{"compound": "TaNTe", "space_group": "R-3m", "method": "r2SCAN+D3(BJ)", "mass density [g/cm^3]": 9.613, "mean nearest-neighbour distance [Å]": 2.359, "unit-cell parameter a [Å]": 3.532, "unit cell dimension c [Å]": 30.94, "average distance from the Te site to its 3 nearest neighbors [Å]": 2.894}
{"compound": "Sc₄As₃Te", "space_group": "#65", "method": "DFT-r2SCAN", "mass density [g/cm^3]": 5.099, "mean nearest-neighbour distance [Å]": 2.735, "unit-cell parameter a [Å]": 7.910, "b-axis lattice constant [Å]": 11.14, "unit cell dimension c [Å]": 3.932, "average distance from the Te site to its 6 nearest neighbors [Å]": 2.897}
{"compound": "Tl₂MnSnSe₄", "space_group": "#121", "method": "DFT-r2SCAN", "mass density [g/cm^3]": 6.619, "mean nearest-neighbour distance [Å]": 2.764, "unit-cell parameter a [Å]": 8.168, "unit cell dimension c [Å]": 6.755, "average distance from the Se site to its 2 nearest neighbors [Å]": 2.571}
{"compound": "Be₂SnGeSb₂As₂", "space_group": "#5", "method": "DFT-r2SCAN", "mass density [g/cm^3]": 5.244, "mean nearest-neighbour distance [Å]": 2.399, "unit-cell parameter a [Å]": 8.119, "b-axis lattice constant [Å]": 11.56, "unit cell dimension c [Å]": 5.741, "interaxial angle β in the conventional cell [degrees]": 134.9}
{"compound": "Ag₂PbCl₄", "space_group": "#12", "method": "DFT-r2SCAN", "mass density [g/cm^3]": 4.854, "mean nearest-neighbour distance [Å]": 2.594, "unit-cell parameter a [Å]": 11.88, "b-axis lattice constant [Å]": 4.399, "unit cell dimension c [Å]": 7.593, "interaxial angle β in the conventional cell [degrees]": 103.2}
{"compound": "LiGa₂Ge", "space_group": "#123", "method": "DFT-PBEsol", "mass density [g/cm^3]": 5.551, "mean nearest-neighbour distance [Å]": 2.828, "unit-cell parameter a [Å]": 3.999, "unit cell dimension c [Å]": 4.098, "average distance from the Li site to its 12 nearest neighbors [Å]": 2.851}
{"compound": "Ga₂AlB₂N₅", "space_group": "#8", "method": "DFT-r2SCAN", "mass density [g/cm^3]": 4.857, "mean nearest-neighbour distance [Å]": 1.681, "unit-cell parameter a [Å]": 15.37, "b-axis lattice constant [Å]": 2.925, "unit cell dimension c [Å]": 4.070, "interaxial angle β in the conventional cell [degrees]": 105.3}
{"compound": "Li2TeI6", "space_group": "R-3", "method": "HSE06+D3", "mass density [g/cm^3]": 4.646, "mean nearest-neighbour distance [Å]": 2.941, "unit-cell parameter a [Å]": 7.291, "unit cell dimension c [Å]": 21.03, "average distance from the Li site to its 3 nearest neighbors [Å]": 2.968}
{"compound": "C15 ZrNi₂", "method": "DFT-r2SCAN", "mass density [g/cm^3]": 8.382, "mean nearest-neighbour distance [Å]": 2.585, "unit-cell parameter a [Å]": 6.915, "average distance from the Ni site to its 6 nearest neighbors [Å]": 2.445, "lab value": "a = 6.925 Å (MgCu2 type (C15))"}
{"compound": "AuPt", "space_group": "P-6m2", "method": "DFT-r2SCAN", "mass density [g/cm^3]": 16.19, "mean nearest-neighbour distance [Å]": 2.701, "unit-cell parameter a [Å]": 4.147, "unit cell dimension c [Å]": 2.701, "average distance from the Pt site to its 8 nearest neighbors [Å]": 2.737}
{"compound": "SrCd2Ga2", "space_group": "I4/mmm", "method": "DFT-PBEsol", "mass density [g/cm^3]": 6.617, "mean nearest-neighbour distance [Å]": 2.769, "unit-cell parameter a [Å]": 4.481, "unit cell dimension c [Å]": 11.29, "average distance from the Ga site to its 5 nearest neighbors [Å]": 2.691}
{"compound": "ordered GeS₀.₂₅Te₀.₇₅", "space_group": "#166", "method": "DFT-r2SCAN", "mass density [g/cm^3]": 5.910, "mean nearest-neighbour distance [Å]": 2.894, "unit-cell parameter a [Å]": 4.131, "unit cell dimension c [Å]": 40.23, "average distance from the Ge site to its 6 nearest neighbors [Å]": 2.918}